DFT results

| formula | system | method | remark | E°_red (vs. SHE) [V] |
|---|---|---|---|---|
| the aqueous half-reaction [Cu(C3H5O3)(H2O)4]⁺ + e⁻ ⇌ [Cu(C3H5O3)(H2O)2] + 2 H2O | ligand, in any protonation state: L-lactate | r²SCAN-D4/SMD//B3LYP-D4 with no outer waters and a literature proton hydration energy | the same calculation in ωB97M-V/SMD missed its lab check; the method's mean absolute error on like measurements is 0.26 V | 0.17 |
| the aqueous half-reaction [TiOCl4]²⁻ + H2O + H⁺ + e⁻ ⇌ [TiCl4(OH)(H2O)]²⁻ | - | r²SCAN-D4/SMD//B3LYP-D4 with no outer waters | the same calculation in ωB97M-V/SMD missed its lab check; the method's mean absolute error on like measurements is 0.26 V | -0.64 |
| aqueous half-reaction [TiOCl3(OH)]²⁻ + H2O + H⁺ + e⁻ ⇌ [TiCl3(OH)2(H2O)]²⁻ | - | ωB97M-V/C-PCM//B3LYP-D4 with no outer waters | the same calculation in ωB97M-V/SMD missed its lab check | -0.09 |
| aqueous half-reaction [TiOF(OH)3]²⁻ + H⁺ + e⁻ ⇌ [TiF(OH)4]²⁻ | - | ωB97M-V/C-PCM//B3LYP-D4 with no outer waters | the same calculation in ωB97M-V/SMD missed its lab check | -0.58 |